{"compound": "CoCp2 adsorbed on hydroxylated anatase TiO2(001), with 4.7 terminal OH per nm²", "system": "adsorbed without dissociation, 0.78/nm²", "method": "HSE06-D3//r2SCAN+rVV10", "remark": "not checked against measurements; the program warned about an electronic state; the gap nearly closes, so it's sensitive to the cell and method; the real surface's reconstruction is left out", "adsorption energy (negative if bound) [eV]": -0.80}
{"compound": "fcc Rh(100) with a flat, clean surface", "system": "116 Å² surface cell", "method": "DFT (r2SCAN)", "remark": "not checked against measurements", "fraction of reflected electrons with conserved in-plane wavevector": 1, "interband reflection probability of electrons": 0.21}
{"compound": "clean W(110)", "system": "HfCl4 adsorbed on a full inhibitor layer of HCOOH (bound by HCOOH → CHO2* + ½ H2; 7.4 per nm²), 1.48 nm² of surface per supercell", "method": "transition-state theory on rev-vdW-DF2//r2SCAN+rVV10", "remark": "not checked against measurements; with estimated vibrations", "activation energy for molecular desorption from the Arrhenius equation at 250 °C [eV]": 1.37, "base-10 logarithm of the rate constant for desorption of the intact molecule in s⁻¹ at 150 °C": 2.0, "base-10 logarithm of the rate constant for desorption of the intact molecule in s⁻¹ at 250 °C": 5.1, "base-10 logarithm of the rate constant for desorption of the intact molecule in s⁻¹ at 350 °C": 7.2}
{"compound": "cubic diamond (carbon)", "system": "hydrogen interstitial, charge 0, D3d symmetry, local vibrational mode: the only one", "method": "RPBE at r2SCAN's lattice", "remark": "rough, as the stretch pulls hard on its neighbours", "ν_harm [cm⁻¹]": 2765}
{"compound": "the reaction hfac* → CF3C(O)CC(CF3)O* + H* on Ru(0001)", "system": "hfac: hexafluoroacetylacetonate", "method": "r2SCAN+rVV10//rev-vdW-DF2", "remark": "the same calculation in rev-vdW-DF2 missed its lab check", "activation energy (E_a) relative to the adsorbed reactant state [eV]": 0.96}
{"compound": "amorphous InGaZnO4 (cooled at 3 K/ps)", "system": "Zn atom (bonded to 4 O; 3.11 Å from the defect) at an O vacancy holding two H (charge +2; as one H on metal and a hydroxyl; the missing O was bonded to 2 In, 1 Ga and 1 Zn; nearest metals Ga at 1.9 Å, Zn at 2.1 Å, In at 2.3 Å, In at 2.5 Å and Zn at 3.3 Å)", "method": "DFT (r2SCAN)", "remark": "such values missed their lab check; a learned potential made the glass", "⁶⁷Zn quadrupole coupling C_Q (eQV_zz/h) [MHz]": 21.0, "EFG asymmetry parameter η": 0.40}
{"compound": "rhodium aluminide", "space_group": "Pm-3m", "system": "suspended 0.57 nm diameter [111]-oriented nanowire, 10 atoms/cell, cell formula Al5Rh5", "method": "DFT (r2SCAN)", "theoretical E_g [eV]": 0.05}
{"compound": "amorphous In-Ga-Zn oxide (In:Ga:Zn = 2:1:2)", "system": "O atom (bonded to 1 In and 3 Zn; 3.07 Å from the defect) at an O vacancy holding one H (charge -1; as H on metal; the missing O was bonded to 1 In, 1 Ga and 2 Zn; nearest metals Ga at 1.5 Å, In at 1.9 Å, Zn at 2.2 Å, In at 3.0 Å and In at 3.6 Å)", "method": "LAK on r2SCAN geometries", "remark": "such values missed their lab check; a learned potential made the glass; metals trap two of the electrons, and in HSE06 such forms are almost never as stable as charge +1", "¹⁷O C_Q [MHz]": -1.41}
{"compound": "O vacancy with added 2 F near the interface of Si4O5N2 on Si(001)", "system": "a-Si4O5N2 side of interface 1, d = 0.3 Å", "method": "hybrid DFT (HSE06)", "remark": "one site in one model", "total spin magnetization in charge state 0 [μB]": 0.00}
{"compound": "single Mo adatom on Cu(111) with Mg in a quarter of its top layer", "method": "RPBE", "remark": "not checked against measurements; the added element's arrangement is assumed", "lowest hopping diffusion barrier [eV]": 0.567, "E_exch, barrier for swapping with a top-layer atom [eV]": 0.707}
{"compound": "cubic Y2O3", "space_group": "Ia-3", "system": "N on O's site, charge 0, spin 1/2, about C1 symmetry, nucleus: N with 4 Y at 2.29 to 2.42 Å, part of the defect and with the most spin", "method": "hybrid DFT (HSE06)", "isotropic hyperfine parameter A_iso of ¹⁴N [MHz]": 12.2, "axial part b of the ¹⁴N hyperfine interaction (A∥ = a_iso + 2b) [MHz]": 35.9, "quadrupolar coupling constant C_Q for nitrogen-14 [MHz]": 6.54, "EFG asymmetry parameter η": 0.16, "net spin within the atom's Voronoi cell [electrons]": 0.862, "integrated s spin density inside the atomic PAW sphere [electrons]": 0.015}
{"compound": "amorphous Al2O3 with 7.2 OH per nm²", "system": "reaction O-H* + AlMe2(OiPr) → O-AlMe2* + iPrOH (AlMe2(OiPr) = isopropoxodimethylaluminium) at a full inhibitor layer of (dimethylamino)trimethylsilane (bound by SiMe3(NMe2) + H* → SiC3H9* + C2H7N; 2.7 per nm²), 1.11 nm² cell", "method": "HSE06-D3(BJ)//r2SCAN+rVV10", "remark": "not checked against measurements; one patch of a glass that a learned potential made; the slab has a lower form; the top may be a constrained point on the way into the layer", "transition-state energy referenced to the reactants at infinite separation [eV]": -0.35, "shift of the transition-state energy by the inhibitor, inhibited less uninhibited surface, each at its best site [eV]": 2.07}
{"compound": "CoAl deposition on CoAl(110) (Al/Co termination) by two-step thermal ALD with CoCl2 dosed before AlH3(N(CH3)3)", "system": "doses: 10 Pa for 2 s then 100 Pa for 10 s, with 5 s purges", "method": "a mean-field microkinetic model on optB88-vdW//rev-vdW-DF2 (worse than guessing on published processes)", "remark": "this model missed its lab check; growth from the precursor alone may be false; the cycles deposit an excess of the co-reactant's metal, off the film's composition, with solid AlN favoured; the amount may depend on the film's assumed reach; the co-reactant alone keeps depositing its own metal; the outcome rests on a by-product's vapour pressure, which is very unsure", "net Al growth per cycle at 200 °C [atoms/nm²]": 5700, "net Co growth per cycle at 200 °C [atoms/nm²]": 6.4}
{"compound": "amorphous SiO2 with 4.1 OH/nm²", "system": "(benzene)(1,3-cyclohexadiene)ruthenium adsorbed on a full inhibitor layer of bis(dimethylamino)dimethylsilane (bound by SiMe2(NMe2)2 + H* → SiC4H12N* + C2H7N; 2.1 per nm²), less one molecule per cell,, 1.45 nm² of surface per supercell", "method": "rev-vdW-DF2//r2SCAN+rVV10", "remark": "not checked against measurements; one patch of a glass that a learned potential made; the reference layer relaxed to a lower form; the slab has a lower form", "energy of molecular adsorption, with negative values meaning bound [eV]": -0.72}
{"compound": "Ga3Rh", "space_group": "Cmcm", "system": "r²SCAN geometry, a < c < b setting", "method": "r2SCAN + spin-orbit coupling", "average Fermi velocity [×10⁵ m/s]": 6.34}
{"compound": "methylated silica glass (SiCOH) with equal numbers of methyl groups and Si atoms (simulation cell Si22C22O33H66)", "system": "reaction Si-O + H2O → Si-OH + H-O of one molecule with one Si-O bond, product of attack on Si bonded to 3 O and 1 C at one representative 1.63 Å bond, displacing O bonded to 2 Si at 130° to that bond", "method": "r2SCAN+rVV10", "remark": "the glass is a bond-switching model", "net Bader charge of the silicon atom under attack [e]": 3.15, "AIM charge on the departing oxygen atom [e]": -1.47, "Bader charge on the O atom of the molecule [e]": -1.45, "Bader charge of the transferred hydrogen [e]": 0.64}
{"compound": "(Al, Nb) co-doped monoclinic HfO2 (P21/c) with 12.5% Al and 12.5% Nb on the cation sites", "system": "fully relaxed, single Hf24Al4Nb4O64 SQS", "method": "hybrid DFT (HSE06)", "⟨ε^S⟩, static relative permittivity": 18.8, "minimum principal static dielectric constant (clamped, constant strain)": 15.7, "intermediate principal low-frequency dielectric constant at constant strain, ionic plus electronic": 19.4, "maximum principal static dielectric constant, strain-clamped": 21.4}
{"compound": "Ti at the fcc Ir Σ7 (321)[-111] symmetric tilt GB", "system": "solute swapped for an Ir atom 1.4 Å from the plane of the boundary, one per 0.83 nm² of boundary area", "method": "DFT (r2SCAN)", "remark": "this method missed its lab check", "E_seg vs. substitutional solute in bulk Ir (E_seg < 0: segregation favored) [eV]": 0.44}
{"compound": "nickel monoaluminide", "space_group": "Pm-3m", "system": "unsupported 1.21-nm-thick nanosheet with (110) faces, made, 6 atomic layers thick, top surface covered by an ordered chlorine overlayer at 8.6 atoms nm⁻²", "method": "RPBE on rescaled r2SCAN geometries", "Fermi-level DOS normalized per conductor atom [states/(eV atom)]": 0.502}
{"compound": "Ag", "space_group": "Fm-3m", "system": "Ti on Ag's site at the intrinsic stacking fault on (111)", "method": "DFT (r2SCAN)", "magnetic moment of Ti at the site nearest the fault plane [μB]": 1.33, "magnetic moment of the titanium atom at a site remote from the fault plane [μB]": 1.37}
{"compound": "H2S adsorbed on Ge(100)-(2×1), with one H on each dimer atom", "system": "coverage 0.78 per nm², intact", "method": "rev-vdW-DF2//r2SCAN+rVV10", "remark": "not checked against measurements", "adsorption energy (negative if bound) [eV]": -0.20}
{"compound": "gas-phase reaction MoO2Br2 + Si(NH2)4 → MoO(OSi(NH2)3)(NH2)Br2", "system": "second reactant: a molecular model of an amino group; surface modeled: silicon nitride", "method": "r2SCAN-D4//ωB97X-D3(BJ) (ωB97X-V for some structures)", "remark": "not checked against measurements; another of the model's groups binds in the highest saddle, which may lie too low", "Δ‡H at 298 K (singlet PES, referenced to separated reactants) [kJ/mol]": -15.4}
{"compound": "the gas-phase insertion ScCl3 + SiF2 → Sc(SiClF2)Cl2", "method": "ωB97X-D3(BJ)", "distance between the Sc and Cl atoms of the reacting bond in the first reactant [Å]": 2.27, "Mayer bond order of the reacting Sc-Cl bond in the first reactant": 1.09, "atomic charge of Sc in the first reactant from Hirshfeld population analysis [e]": 0.70}
{"compound": "electron-induced dipolar dissociation of gaseous SiH2(OH)2 into H⁻ and SiH(OH)2⁺", "method": "ωB97M-V//ωB97X-D3(BJ)", "remark": "not checked against measurements", "thermochemical reaction threshold ΔE(0 K) [eV]": 10.00}
{"compound": "In-Ga-Zn oxide (amorphous, 2:2:1 metal atomic ratio)", "system": "O atom (bonded to 2 In and 1 Ga; 2.53 Å from the defect) at interstitial H (charge +1; as a hydroxyl; nearest metals Ga at 2.4 Å, In at 2.5 Å, Ga at 2.5 Å, Zn at 2.6 Å and Ga at 2.9 Å)", "method": "DFT (r2SCAN)", "remark": "not checked against measurements; a learned potential made the glass; without the cell's charged background, about 0.2 eV higher per unit of positive charge; with the core hole its sign may differ", "initial-state chemical shift of the O 1s binding energy from its mean in the defect-free film [eV]": 0.23, "initial-state O 1s core-level binding energy shift relative to the same atom in the defect-free structure [eV]": 0.27}
{"compound": "an extra Cu atom in amorphous Zn2SiO4", "system": "charge +1, Fermi level at mid-gap, mean over cells' lowest sites", "method": "HSE06 on r2SCAN geometries", "remark": "not checked against measurements; a learned potential made the glass", "insertion energy relative to an isolated Cu atom [eV]": -3.01}
{"compound": "initially bare RuAl(110), after adsorbing 16.0 O per nm²", "system": "reaction 1/2 O2(g) → O(surface), 1.00 nm² cell", "method": "RPBE//r2SCAN+rVV10", "remark": "r2SCAN+rVV10 missed its lab check; a rebuilt layer, which a real surface needn't reach; r2SCAN+rVV10's magnetism here may be an artefact", "avg. reaction energy, zero to current coverage [eV]": -3.28, "mean ΔE_rxn from 12.0 nm⁻² up to this coverage [eV]": -4.11}
{"compound": "β-Ga2O3", "space_group": "C2/m", "system": "B on Ga's site, tetrahedral Ga site, neutral, B relaxed off the site, averaged over directions", "method": "HSE06 (partly with r2SCAN force constants) + T-matrix and Boltzmann transport", "remark": "the same calculation in r2SCAN missed its lab check", "critical defect density n_c for a 10% loss of lattice thermal conductivity (LTC) at 300 K [per cm³]": 7.1e+19}
{"compound": "monoclinic HfO2", "space_group": "P21/c", "system": "Y on Hf's site, charge -1, no free-carrier scattering, 1e20 defects/cm³", "method": "HSE06 (partly with r2SCAN force constants) + T-matrix and Boltzmann transport", "remark": "the same calculation in r2SCAN missed its lab check on dopants that give free carriers; the host's anharmonic force constants fit less well than usual", "avg. phonon-defect scattering rate (ΔM only, f = 1.5 THz) [ns⁻¹]": 0.28, "avg. phonon-defect scattering rate (ΔM only, f = 2 THz) [ns⁻¹]": 0.92, "avg. phonon-defect scattering rate (ΔM only, f = 3 THz) [ns⁻¹]": 6.5, "avg. phonon-defect scattering rate (ΔM only, f = 4 THz) [ns⁻¹]": 25, "avg. phonon-defect scattering rate (ΔM only, f = 6 THz) [ns⁻¹]": 38, "avg. phonon-defect scattering rate (ΔM only, f = 8 THz) [ns⁻¹]": 48}
{"compound": "gallium(III) arsenide", "system": "nitrogen–vacancy complex (N_As–V_Ga), charge -1, spin 1, about Cs symmetry, nucleus: As with 4 Ga at 2.45 to 2.49 Å, 4.09 Å from the atom with the most spin, mean of 2 alike", "method": "hybrid DFT (HSE06)", "⁷⁵As nuclear quadrupole coupling constant [MHz]": 14.3, "EFG asymmetry parameter η": 0.44, "net spin within the atom's Voronoi cell [electrons]": 0.041, "integrated s spin density inside the atomic PAW sphere [electrons]": 0.002, "net p-electron spin within the atom's projector augmented-wave sphere [electrons]": 0.023}
{"compound": "single gas-phase pair of neutral Pd and Lu atoms", "system": "unrestricted formalism, lowest electronic state obtained", "method": "scalar-relativistic CCSD(T)", "remark": "unlike r2SCAN's", "difference between the numbers of majority- and minority-spin electrons at 0.9 Å": 1}
{"compound": "amorphous In-Ga-Zn oxide (In:Ga:Zn = 1:3:6)", "system": "O atom (neighbours Ga at 1.88 Å (which has 3 O), Zn at 2.07 Å (4 O), Zn at 2.08 Å (4 O), In at 2.20 Å (5 O); 2.66 Å from the defect) at an O vacancy (charge +1; the missing O was bonded to 1 In, 1 Ga and 2 Zn; nearest metals Ga at 1.8 Å, In at 2.0 Å, Zn at 2.1 Å, Zn at 2.1 Å and Zn at 3.5 Å)", "method": "LAK on r2SCAN geometries", "remark": "a learned potential made the glass; this form is never the stable one in HSE06", "local s spin magnetization inside the PAW sphere [electrons]": 0.008, "α minus β p-electron population in the atom's PAW sphere [electrons]": 0.059}